DFT results

Calculations on gaseous YF3 (name: yttrium trifluoride) with PBE0-D3(BJ)//ωB97X-D3(BJ) (remark: not checked against measurements) yield a vertical ionization energy of 12.85 eV, an E(neutral) − E(anion) with both at the neutral equilibrium geometry of 0.89 eV, an EA (adiabatic) of 1.06 eV and an anion vertical detachment energy of 1.31 eV.